## RbCrSe$_{2}$ [R3m, No. 160], neutral missing Se atom ($\mathrm{v_{Se}}$) (site 2 of 2), 28-atom supercell, elemental reference states
LDA results
remark: doubtful: it includes the strain energy of another functional's geometry
energy of formation: 3.28 eV

## La$_{2}$ScIr$_{4}$Ga$_{3}$ [C222, No. 21], Y-on-La substitution ($\mathrm{Y_{La}}$), 1-in-6 replacement
PBEsol results
substitution energy: 0.01 eV

## V$_{2}$Ni$_{3}$ [Cmcm, No. 63], (100) surface, 6.3 Å thick film
HSE06 results
remark: doubtful: it includes the strain energy of another functional's geometry
surface energy σ: 2.12 J m-2

## Sr$_{2}$IrN$_{2}$ [I4/mmm, No. 139]
PBEsol results
bulk modulus K: 78 GPa